Within mBJ, tetragonal Zn3SiO5 in P4/nmm is found to have a computed direct band gap of 3.639 eV.
Within DFT (LDA), trigonal HgPb2I6 in P3m1 is found to have a computed direct band gap of 1.470 eV.
tetragonal ZnBa2N2 in I4/mmm ((100) in-plane biaxial strain of -2%) was studied in PBE0@PBE, where its computed direct band gap equals 1.774 eV.
orthorhombic HfSiO4 in Cmmm (at a pressure of 3 GPa) was studied in GW (G₀W₀@PBE), where its computed direct band gap equals 3.792 eV.
orthorhombic AgNa4Cl5 in Immm (uniaxial strain ∥ [010]: -1.5%) was studied in GLLB-SC, where its computed direct band gap equals 5.515 eV.
Within HSE06@PBE, hexagonal ordered Hg0.5Zn0.5S in P6_3mc (+2.4% [11-20] uniaxial strain, lateral dimensions fixed) is found to have a computed direct band gap of 1.295 eV.
Sn3SiSe8 in P-3m1 was studied in LDA (VWN) (remark: doubtful: the gap is so narrow that the bands may be crossed or inverted), where its computed direct band gap equals 0.575 eV.
rhombohedral Cs6OCl4 in R-3c (cell parameters taken from Cs6OBr4) was studied in HSE06@PBE, where its computed direct band gap equals 3.522 eV.
Within DFT-HSE06, trigonal ordered NaGa0.5Al0.5O2 in P-3m1 is found to have a computed direct band gap of 2.916 eV.
α-KHF2 (uniaxial strain ∥ [110]: +0.75%) was studied in HSE06+D3(BJ), where its computed direct band gap equals 9.351 eV.
Within DFT-PBEsol, In2GaAlO6 in P-6m2 (+1% biaxial strain in the (0001) plane) is found to have a computed direct band gap of 1.859 eV.
Within DFT-HSE06, cubic Ca2Ge is found to have a computed direct band gap of 1.093 eV.